First-principles data

1. 3C-carborundum, complex formed by antisite C on the Si sublattice and a N substitutional on C, 3C polytype, charge 0, spin 1/2, about C3v symmetry, nucleus: C with 4 Si at 1.87 to 1.89 Å, 3.55 Å from the atom with the most spin, mean of 3 alike: DD-PBE0 on HSE06 geometries isotropic ¹³C hyperfine coupling a 10.9 MHz, axial ¹³C hyperfine coupling b (A∥ = a + 2b) 0.20 MHz, net spin on the atom (in its Voronoi cell) 0.001 electrons
2. cubic diamond (carbon), complex formed by O on a lattice site and O on a lattice site, charge -1, spin 1/2, about Cs symmetry, nucleus: C with 4 C at 1.48 to 1.55 Å, 1.48 Å from the atom with the most spin, mean of 2 alike: DD-PBE0 on HSE06 geometries isotropic ¹³C hyperfine coupling a -24.3 MHz, axial ¹³C hyperfine coupling b (A∥ = a + 2b) 1.15 MHz, net spin on the atom (in its Voronoi cell) -0.003 electrons